Relaxed structures from a DFT study of cleavage through a sheet of Y on Mo sites in the (100) plane of Mo (Im-3m); 2.52 Y per nm² or 1 per 4 primitive cells of the plane, neutral cell, cut between atomic planes 1.58 Å apart

They can include metastable forms, forms that only their symmetry keeps from distorting, and reference structures, such as a clean host or a free molecule. Many lattices were held, and may come from another functional. Learned potentials proposed many of the starting structures, and made any amorphous part.

A slab (39 Mo and 1 Y atoms, net moment 0.4 μB), relaxed in r2SCAN with the first 8 atoms held:
40
Lattice="6.3028 0 0 0 6.3028 0 0 0 26.7" pbc="T T F"
Mo 1.576 1.575 12.553
Mo 4.727 1.575 12.553
Mo 1.576 4.727 12.553
Mo 4.727 4.727 12.553
Mo 0 0 14.128
Mo 3.152 0 14.128
Mo 0 3.151 14.128
Mo 3.152 3.151 14.128
Mo 1.399 1.399 6.364
Mo 4.905 1.75 6.364
Mo 4.555 4.554 6.368
Mo 1.75 4.904 6.364
Mo 3.163 0.011 7.8
Mo 3.142 3.141 7.801
Mo 0.011 3.162 7.8
Mo 6.293 6.293 7.803
Mo 1.574 1.574 9.405
Mo 4.731 1.578 9.407
Mo 1.578 4.73 9.407
Mo 4.727 4.726 9.408
Mo 3.148 3.148 10.964
Mo 6.302 3.152 10.964
Mo 0 6.302 10.972
Mo 3.153 6.301 10.964
Mo 1.582 1.581 15.715
Mo 4.728 1.575 15.708
Mo 1.576 4.727 15.708
Mo 4.725 4.725 15.697
Mo 3.153 0.002 17.251
Mo 0.002 3.152 17.251
Mo 3.151 3.15 17.319
Mo 6.297 6.297 17.284
Mo 4.731 4.73 18.849
Mo 1.575 1.574 18.894
Mo 4.74 1.567 18.88
Mo 1.568 4.74 18.88
Mo 3.213 0.121 20.236
Mo 0.121 3.212 20.236
Mo 6.152 6.151 20.291
Y 3.211 3.211 21.043

A periodic cell of the crystal with a sheet of the guest (Mo39Y), relaxed in r2SCAN with its height free:
{"group": "P4/mmm", "cell": {"a": 6.303, "c": 15.884}, "sites": [["Mo", "1b", 0, 0, 0.5], ["Mo", "2e", 0, 0.5, 0.5], ["Mo", "2g", 0, 0, 0.1003], ["Mo", "2g", 0, 0, 0.3005], ["Mo", "2h", 0.5, 0.5, 0.0988], ["Mo", "2h", 0.5, 0.5, 0.2971], ["Mo", "4i", 0, 0.5, 0.0993], ["Mo", "4i", 0, 0.5, 0.2979], ["Mo", "4j", 0.25, 0.25, 0], ["Mo", "8r", 0.245, 0.245, 0.3964], ["Mo", "8r", 0.2503, 0.2503, 0.1983], ["Y", "1d", 0.5, 0.5, 0.5]]}
